Calculated properties

PBE0-D3(BJ)//ωB97X-D3(BJ) run on the gas-phase dissociative ionization e⁻ + AsH(OMe) → As(OMe)⁺ + H + 2 e⁻ (remark: not checked against measurements) finished: thermochemical threshold at 0 K = 10.84 eV
ωB97M-V/SMD//B3LYP-D4 run on aqueous Si–N bond hydrolysis in the silicon nitride model cluster Si(OH)3-N(SiH3)2 with assistance from H2PO4⁻, 3 further explicit waters, etchant at 1 mol/L, associative path (remark: this method missed its lab check) finished: reactant complex (RC) electronic energy relative to infinitely separated reactants = -63.1 kJ/mol, electronic energy change from the separated reactants to the first transition state (forming the Si-O bond) = 16.2 kJ/mol, ΔE_el(separated reactants → intermediate adduct) = -7.1 kJ/mol, electronic energy ΔE_el of the second TS (H transfer with rupture of the Si–N bond) referenced to the infinitely separated reactants = -1.4 kJ/mol, ΔE_el(separated reactants → product complex) = -81.0 kJ/mol